reaction SiCl2(a) → SiCl(a) + Cl(a) on PtSi(011), Si termination, b < a < c axis convention / optB88-vdW//rev-vdW-DF2 (remark: not checked against measurements) / ΔE_rxn (species adsorbed separately): -0.43 eV
gas-phase dissociative ionization e⁻ + AlMe2(nPr) → AlMe2⁺ + nPr + 2 e⁻ / PBE0-D3(BJ)//ωB97X-D3(BJ) (remark: not checked against measurements) / thermodynamic threshold (T = 0 K): 9.34 eV
Si-terminated hexagonal MoSi2(10-11) with adsorbed MoOCl4 / rev-vdW-DF2 / ΔZPVE on adsorption: 0.02 eV / q_ads (Bader): -2.42 e / work-function difference between the surface with and without the adsorbate, one adsorbate per 1.07 nm²: 0.47 eV / wavenumber of the stiffest harmonic adsorbate mode: 588 cm-1
Cl-terminated Ge(001)-(2×1) except at the reaction site, reaction AsH3(g) → AsH2* + H* (dissociative adsorption) at the two atoms of one dimer (bare Ge and bare Ge), slab model with a 2.56 nm² lateral cell / RPBE//r2SCAN+rVV10 (remark: not checked against measurements) / E_ads before reaction (negative = bound): -0.55 eV / reaction energy from separated reactants to product: -1.06 eV
interstitial H atom in the vicinity of the a-HfO2/a-SiO2 interface, 0.5 Å from interface 2 in a-SiO2, bonded to 1 O for q = +1 and to 1 Si for q = -1 / DFT-HSE06 (remark: one site in one model; the H stays a proton, with its electrons on the stack's own atoms; this method missed its lab check) / U_eff = E(q+1) + E(q−1) − 2E(q) at q = 0: -3.04 eV
Si(111):Br (1 Br per top Si), etch step (*Si)3SiBr + HF(g) → (*Si)3SiF + HBr(g) (HF replacing Br), simulation box with 1.15 nm² in-plane area / HSE06-D3(BJ)//r2SCAN+rVV10 (remark: its k-points omit Γ, so the gap may be too wide) / slab LUMO energy vs. vacuum after reaction, with any gas-phase product removed: -4.38 eV
perovskite-phase SrHfO3 with 1 aluminum and 1 niobium co-substituted for hafnium in every 8 formula units, most stable configuration found, cell and ions fully relaxed, P-1 symmetry / DFT-PBEsol (remark: not checked against measurements) / calculated E_g: 2.99 eV
hydroxylated m-HfO2(-111) with 2.3 terminal and 2.3 bridging OH groups per nm², band of the Hf-O stretch of OH bonded to two Hf (mixed with the skeletal bend at Hf bonded to three Cl and three O; one mode per cell) at the reacting site after the step O-H* + HfCl4 → O-HfCl3* + HCl, computational cell 1.3 nm² in area / DFT-PBEsol (remark: such values missed their lab check in r2SCAN+rVV10; the product may have lower forms; less sure, as it couples to atoms that were held) / harm. freq.: 425 cm-1